Computed values

Compound & Space group & System & Functional & Lattice thermal conductivity within one 100 nm grain (a) [W/(m K)] & Lattice thermal conductivity within one 100 nm grain (b) [W/(m K)] & Lattice thermal conductivity within one 100 nm grain (c) [W/(m K)] \\
\hline
AlSbO$_4$ & I4$_1$md & at 600 K & r2SCAN & 7.7 & 7.7 & 8.9 \\